InP [F-43m], in tension along [100], other stresses relaxed
functional: r2SCAN
interatomic distance of the most elongated In-P neighbor pair at 27.5% strain in tension: 2.718 Å
interatomic distance of the most elongated In-P neighbor pair at 30% strain in tension: 2.738 Å
interatomic distance of the most elongated In-P neighbor pair at 32.5% strain in tension: 2.756 Å
interatomic distance of the most elongated In-P neighbor pair at 35% strain in tension: 2.774 Å
interatomic distance of the most elongated In-P neighbor pair at 37.5% strain in tension: 2.789 Å
interatomic distance of the most elongated In-P neighbor pair at 40% strain in tension: 2.797 Å